Computed values

| crystal | symmetry | method | result |
|---|---|---|---|
| Ac₂MoSbO₈ | P1̄, No. 2 | DFT-HSE06 | calculated min. direct gap 2.78 eV |
| aluminum tantalate (AlTaO₄) | C2/m, No. 12 | GW (G₀W₀@r2SCAN) | calculated min. direct gap 7.05 eV; Z_VBM 0.78; renormalisation factor Z at the conduction-band minimum 0.82; calculated band gap including spin-orbit coupling 6.73 eV; calculated smallest direct gap including spin–orbit coupling (SOC) 7.03 eV |
| CeScS₃ | Pnma, No. 62 | DFT-HSE06 | calculated min. direct gap 2.82 eV |
| Tl₃Ac₂BiS₆ | C2/m, No. 12 | DFT-HSE06 | calculated min. direct gap 2.46 eV; calculated band gap including spin-orbit coupling 1.55 eV; calculated smallest direct gap including spin–orbit coupling (SOC) 2.00 eV |